DFT results

At the r2SCAN level, ScMo3 (Pm-3n) shows a D_calc of 8.25 g/cc, an E_compound − E_competing phases of 213 meV/atom, a cohesion energy of 5.02 eV atom⁻¹ and a DOS at EF of 0.43 per eV per atom.
According to r²SCAN+D4, La2MoO4(Te2O5)(TeO3) (Pnma) has a D_calc of 5.70 g/cc and an E_compound − E_competing phases of -10 meV/atom.
At the r2SCAN level, SrAl2S4 (I422) shows a D_calc of 2.71 g/cc, an E_compound − E_competing phases of 27 meV/atom and a cohesion energy of 4.65 eV atom⁻¹.
At the r²SCAN+U level, TlMnSbO6 (P312) shows a D_calc of 7.41 g/cc and an E_compound − E_competing phases of -9 meV/atom.
According to r²SCAN+rVV10, NaBaSrPt (P3m1) has a D_calc of 4.37 g/cc, an E_compound − E_competing phases of 55 meV/atom, a cohesion energy of 3.31 eV atom⁻¹ and a DOS at EF of 0.61 per eV per atom.
According to r2SCAN, ScNi3 (P63/mmc) has a D_calc of 7.31 g/cc, an E_compound − E_competing phases of 51 meV/atom, a cohesion energy of 4.85 eV atom⁻¹ and a DOS at EF of 0.78 per eV per atom.
According to r2SCAN, Ba4Pd9Ag4H2 (R-3m) has a D_calc of 8.49 g/cc, an E_compound − E_competing phases of 9 meV/atom, a cohesion energy of 3.67 eV atom⁻¹ and a DOS at EF of 0.29 per eV per atom.
According to r2SCAN, LiMg3 (Fm-3m) has a D_calc of 1.55 g/cc, an E_compound − E_competing phases of 10 meV/atom, a cohesion energy of 1.71 eV atom⁻¹ and a DOS at EF of 0.29 per eV per atom.
At the r²SCAN+rVV10 level, CsCaP (P4/nmm) shows a D_calc of 3.31 g/cc, an E_compound − E_competing phases of -103 meV/atom and a cohesion energy of 3.19 eV atom⁻¹.
According to r2SCAN, Li2Ba2P (R-3m) has a D_calc of 3.15 g/cc, an E_compound − E_competing phases of 98 meV/atom, a cohesion energy of 2.69 eV atom⁻¹ and a DOS at EF of 0.48 per eV per atom.
At the r2SCAN level, ThRu2P2 (I4/mmm) shows a D_calc of 9.70 g/cc, an E_compound − E_competing phases of 58 meV/atom, a cohesion energy of 6.14 eV atom⁻¹ and a DOS at EF of 0.49 per eV per atom.
At the r²SCAN+rVV10 level, chalcopyrite ZnSiP2 (I-42d) shows a D_calc of 3.44 g/cc, an E_compound − E_competing phases of -161 meV/atom and a cohesion energy of 3.79 eV atom⁻¹. As measured, it has a density of 3.39 g/cm³ (X-ray).
According to r2SCAN, Li2Ac3Rh7 (P63/mmc) has a D_calc of 10.52 g/cc, a cohesion energy of 4.78 eV atom⁻¹ and a DOS at EF of 0.69 per eV per atom.
According to r2SCAN, UAl4 (Cmmm) has a D_calc of 6.10 g/cc, an E_compound − E_competing phases of 44 meV/atom, a cohesion energy of 4.15 eV atom⁻¹ and a DOS at EF of 0.46 per eV per atom. Measurements on UAl4 (orthorhombic, Imma) find a density of 6.06 g/cm³.
At the r2SCAN level, K4ZnO3 (Aea2) shows a D_calc of 2.63 g/cc and a cohesion energy of 3.00 eV atom⁻¹.
At the r²SCAN+rVV10 level, BaSbO2Br (P4/nmm) shows a D_calc of 5.79 g/cc and a cohesion energy of 4.50 eV atom⁻¹.
At the r2SCAN level, BaTh3Au2 (P4/mmm) shows a D_calc of 11.26 g/cc, an E_compound − E_competing phases of 0 meV/atom, a cohesion energy of 4.94 eV atom⁻¹ and a DOS at EF of 0.90 per eV per atom.
According to PBE, RbPt2Ge2 (Fmmm) has a D_calc of 8.06 g/cc, a cohesion energy of 4.32 eV atom⁻¹ and a DOS at EF of 0.24 per eV per atom.
At the r2SCAN level, TaRu3C (Pm-3m) shows a D_calc of 12.63 g/cc, a cohesion energy of 6.97 eV atom⁻¹ and a DOS at EF of 0.64 per eV per atom.
At the r2SCAN level, Sc2Ti2O7 (C2/m) shows a D_calc of 3.43 g/cc and a cohesion energy of 6.95 eV atom⁻¹.
According to r2SCAN, AcIr3B2 (P6/mmm) has a D_calc of 15.87 g/cc, an E_compound − E_competing phases of 79 meV/atom, a cohesion energy of 6.79 eV atom⁻¹ and a DOS at EF of 0.38 per eV per atom.
At the r²SCAN+rVV10 level, Na3ScBr6 (P-31c) shows a D_calc of 3.40 g/cc, an E_compound − E_competing phases of 13 meV/atom and a cohesion energy of 3.50 eV atom⁻¹.
According to r2SCAN, ThIr2B2C (I4/mmm) has a D_calc of 13.89 g/cc, an E_compound − E_competing phases of -64 meV/atom, a cohesion energy of 7.44 eV atom⁻¹ and a DOS at EF of 0.20 per eV per atom.
According to r2SCAN, Na3SiS3F (R3m) has a D_calc of 2.20 g/cc and a cohesion energy of 3.82 eV atom⁻¹.